Simulation summary

formula, symmetry, system, method, ionization potential [eV]
(010) Ag2Cr2GeS6 surface, "C2/m, no. 12", "outermost layer half a plane of GeS2, subsurface AgCr, from the bulk band edges", r2SCAN meta-GGA, 6.37
Ru2Si3, Pbcn, "(100) surface, ending in Si over Si and Ru, from the bulk band edges", r2SCAN meta-GGA, 5.07
(130) Ba2ZnBi2 surface, "Ibam, no. 72", "outermost layer Ba, subsurface Bi and BaBi, from the bulk band edges", r2SCAN+rVV10, 2.74
(112) Ag2MgSnS4 surface, "I-4, no. 82", "outermost layer half a plane of S, subsurface Ag2MgSn, from the bulk band edges", r2SCAN meta-GGA, 7.08